[r2SCAN, with faces that a learned potential relaxed and DFT didn't] F7K3Mg2 [No. 139]: 5 nm particle formation energy from slabs optimized with a machine learning potential rather than DFT = -3.418 eV per atom
[DFT-r2SCAN] Li3Pd2H3 [I4/mmm]: formation enthalpy = -0.4 eV per atom
[DFT-r2SCAN] CCa3N2S2 [No. 194]: density ρ = 2.46 g/cc, decomposition energy ΔE_d (compound minus competing phases) = 28 meV/atom, cohesive energy = 5.38 eV per atom
[DFT-r2SCAN] UNi2As2 [P4/nmm]: mean atomic volume = 16 Å^3/atom